| Compound | Symmetry | Theory | Result |
|---|---|---|---|
| SrCaIr2Si2 | P4mm | hybrid DFT (HSE06) | C33 29.97 GPa; C44 36.87 GPa; Poisson's ratio νH in the Hill approximation 0.154; vL (polycrystal) 3.968 km/s; transverse wave speed cT in a polycrystalline solid 2.537 km/s; Debye temperature from elastic wave velocities 295.9 K |
| Ti3Si4C7 | R3m | DFT (PBEsol) | B0 195 GPa |